GGA-PBEsol predicts that Mo (110) has a work function φ of 4.72 eV.
r2SCAN+rVV10 gives the NH$_{3}$/IrO$_{2}$(110) adsorption system with a bare substrate (0.83 intact molecules per nm²) (remark: this method missed its lab check; the thin slab distorts) a binding energy to the surface (negative if bound) of -2.64 eV.
ωB97M-V//r2SCAN+rVV10 gives the reaction O-H* + SiCl4 → O-SiCl3* + HCl on amorphous Al$_{2}$O$_{3}$ with 7.2 OH per 100 Å² of surface (surface cell area 1.11 nm²) (remark: not checked against measurements; one patch of a glass that a learned potential made; other bonds change too; the slab has a lower form) an energy change of reaction from isolated reactants to adsorbed products of -1.60 eV, a reaction energy from the separated reactants to the separated products of -1.18 eV and a reaction energy for desorption of the gaseous product of 0.42 eV.
GGA-PBEsol predicts that a single Cu adatom on W(110) with Mn in a quarter of its top layer (remark: the same calculation in r2SCAN+rVV10 missed its lab check on metal adatoms; the added element's arrangement is assumed) has an adsorption energy relative to the free atom (negative = bound) of -3.975 eV.
scalar-relativistic r2SCAN gives the isolated neutral I–W diatomic system (I → W (at rest), vs. E$_{lab}$, classical scattering on the repulsive part of V(r), lowest state found) (remark: not checked against measurements) a S$_{n}$(E = 169 eV) of 480 eV Å², a S$_{n}$(E = 507 eV) of 923 eV Å², a S$_{n}$(E = 1690 eV) of 1750 eV Å² and a S$_{n}$(E = 5071 eV) of 2940 eV Å².
ωB97M-V//ωB97X-D3(BJ) predicts that the gas-phase dissociation GeH2(NMe2)⁻ → GeH(NMe2) + H⁻ (remark: not checked against measurements) has a dissociation energy at 0 K of 2.43 eV.
HSE06 on r2SCAN geometries predicts that an O atom (bonded to 1 In and 2 Ga at 1.82 to 2.08 Å) in a-InGaO (In:Ga = 3:1) (quenched, defect-free, sample ID 4) (remark: such values missed their lab check; a learned potential made the glass) has an oxygen-17 quadrupolar coupling C_Q of 5.26 MHz.
scalar-relativistic CCSD(T) gives the isolated neutral H–Se diatomic system (state: lowest found, energy reference: free atoms) (remark: not checked against measurements) an interatomic potential at 1.2 Å of -2.140 eV.
LAK on r2SCAN geometries predicts that a Zn atom (bonded to 4 O at 1.89 to 2.05 Å) (the lower in coupling of 2 such) in low-density amorphous structure of InGaZnO$_{4}$ at 5.24 grams per cubic centimetre (quenched, defect-free, sample ID 1) (remark: such values missed their lab check; a learned potential made the glass) has a nuclear quadrupole coupling constant C_Q of ⁶⁷Zn of 18.0 MHz.
HSE gives wurtzite Al$_{0.75}$Sc$_{0.25}$N containing 2.08 at.% boron relative to total cations (cell and ions relaxed to zero stress, single Al$_{35}$Sc$_{12}$BN$_{48}$ SQS cell) (remark: the same calculation in r2SCAN+rVV10 missed its lab check) an electromechanical coupling coefficient k_t² of 16.7 %.
r²SCAN gives an O atom (bonded to 4 In at 2.06 to 2.40 Å) in amorphous form of In$_{2}$O$_{3}$ (quenched, defect-free, sample ID 2) (remark: such values missed their lab check; a learned potential made the glass) an oxygen-17 quadrupolar coupling C_Q of -2.25 MHz and an electric field gradient asymmetry parameter of 0.52.
transition-state theory on r2SCAN+rVV10 gives tetrakis(dimethylamido)hafnium adsorbed on a full inhibitor layer of 3-hexyne (bound by hexyne → C6H9* + ½ H2; 3.4 per nm²), less one molecule per cell, on Co(0001) (clean surface) (cell footprint 1.47 nm², gas pressure set to 10 Pa) (remark: not checked against measurements; with estimated vibrations) a lg θ$_{eq}$ for molecular adsorption at 250 °C, with no reactions considered of -7.5.
ωB97M-V/C-PCM//B3LYP-D4 gives the aqueous reaction with reactants H$_{2}$O$_{2}$ and GeH$_{2}$(GeH$_{3}$)$_{2}$ and products H$_{2}$O and GeH(OH)(GeH$_{3}$)$_{2}$ (in pure water, 1 M undissociated molecules, continuum solvation only) (remark: checked against only a few measurements) a reaction Gibbs energy Δ$_{r}$G at 25 °C of -342.4 kJ mol⁻¹.
r2SCAN+rVV10 gives the band of the antisymmetric B-Cl stretch of Cl bonded to B (one mode per cell) at the reacting site after the step BCl3(g) → BCl2* + Cl* (at the two atoms of one dimer (bare Si and bare Si)) on otherwise hydrogen-saturated 2×1 silicon (001) surface (2.4 nm² surface cell) (remark: the product may have lower forms) an average length of the stretching bonds of 1.747 Å and a Cartesian interatomic force constant along the bond of 17.4 eV/Å².
GGA-PBEsol predicts that a hafnium atom occupying a gallium lattice site (Hf$_\text{Ga}$) in alpha-gallia in #167 (charge state +1) has a shortest Hf–O distance around Hf (×3) of 2.00 Å, a k$_{stretch}$(Hf–O) for the 3 nearest O atoms of 12.0 eV/Å², a d(Hf–O) for the 4th–6th nearest O atoms of 2.13 Å and a bond-stretching force constant k between Hf and its 4th through 6th closest O atoms of 4.9 eV/Å².
LDA on r2SCAN+rVV10 geometries predicts that a free-standing (101) film of 8 cation layers cut from polar orthorhombic (Pca21) Hf0.5Zr0.5O2 (polar axis c, Hf and Zr in alternate planes, at +1.5% biaxial strain, bare) (remark: not checked against measurements) has a ΔE$_{bulk}$ of the parent crystal at the same strain vs. the strain-free m-phase (P21/c) of 79.1 meV per cation.
PBEsol on rescaled r2SCAN geometries gives a freestanding [110]-oriented nanowire, 0.61 nm in diameter, of cubic zirconium mononitride (ZrN) in #225 (8-atom Zr$_{4}$N$_{4}$ repeat unit) a broadened density of states at the Fermi level (E$_{F}$ in the band gap) of 0.0802 states/(eV atom).
ωB97M-V/SMD//B3LYP-D4 gives the aqueous cleavage of the Si-O bond of Si(OH)2-O in the ring Si(OH)2O(SiH2O) (a cluster model of strained SiO2) by acid hydrolysis with H3O⁺ (extra explicit waters: 3, etchant: 1 M, mechanism: associative, path: alternative to the lowest found) (remark: this method missed its lab check; probably too high, as the hydronium must stay beside the bond) a ΔG‡(25 °C, largest rise from reactants or any earlier minimum) of 54.3 kJ mol⁻¹.
r²SCAN predicts that Sn on As's site in zinc-blende AlAs in F-43m (charge -1) has an isotropic on-site force constant of Sn of 11.7 eV/Å².
HSE06 (relaxed in HSE06) gives O-site N in amorphous Ga-Zn mixed oxide ([Ga]:[Zn] = 1:5) (on O site, pre-defect bond distances 1.87 Å to Ga and 2.02/2.03/2.12 Å to Zn) (remark: a learned potential made the glass; not checked against measurements, and a related check on crystals missed; one site in one model) a U_eff of 0.28 eV.
DD-PBE0 on HSE06 geometries predicts that the nitrogen–nitrogen complex (N$_\text{O}$–N$_\text{O}$) in low quartz (silicon dioxide) (charge -1, spin 1/2, about C1 symmetry, nucleus: Si with 3 O at 1.63 Å and 1 N at 1.67 Å, 1.67 Å from the atom with the most spin) (remark: HSE06, which gave the structure, may spread the hole too far; the isotropic part lacks core polarization) has an isotropic HFCC of ²⁹Si of 34.0 MHz and a ²⁹Si anisotropic hyperfine parameter b (with A∥ = a + 2b) of -1.66 MHz.
PBEsol on r2SCAN+rVV10 geometries predicts that ferroelectric orthorhombic (Pca2_1) Hf$_{0.5}$Zr$_{0.5}$O$_{2}$(001) sandwiched between short-circuited Ni(001) electrodes (8 cation layers thick, ordered alloy, fcc Ni strained to match the film, abrupt interfaces, single domain, polarization relative to cubic fluorite) (remark: not checked against measurements) has an out-of-plane electric field in the film (negative when opposite to the polarization) of 0.9 MV/cm.
transition-state theory on optB88-vdW//r2SCAN+rVV10 gives the reaction C4H12NOSi* + H2 → C4H13NOSi + H* at a full inhibitor layer of bis(dimethylamino)dimethylsilane (bound by SiMe2(NMe2)2 + H* → SiC4H12N* + C2H7N; 1.4 per nm²) on Cu2O(100) with 5.6 bridging OH per nm² (a model of copper's native oxide) (1.43 nm² cell, gas at 10 Pa) (remark: r2SCAN+rVV10 missed its lab check on layers' densities and losses) an Arrhenius activation energy E$_{a}$ with the adsorbed state as initial state, T = 250 °C of 0.95 eV, a log10[k(250 °C)/s⁻¹] for the adsorbed precursor state reacting of 1.6, a log10 of the backward rate constant (s⁻¹) at 250 °C of 12.4 and a log10 of the reactive sticking probability at 250 °C of -12.1.
HSE06-D3(BJ)//r2SCAN+rVV10 gives the reaction Hf* + 4 F* + 4 SiBr4(g) → Hf vacancy + HfBr4(g) + 4 SiFBr3(g) at a top Hf atom (originally bonded to 6 F) on HfF$_{4}$ (100) (1.52 nm² supercell) (remark: r2SCAN+rVV10 missed its lab check on which materials etch) a total reaction energy per atom removed of 2.02 eV.